{"formula": "SrNa2SiTe4", "sg": "I222", "case": "at the lattice parameters of SrAg2SiTe4", "xc": "r2SCAN", "average distance from each atom to its closest neighbor [angstrom]": 2.714, "average of the 5 shortest interatomic distances from the Na site [angstrom]": 3.114}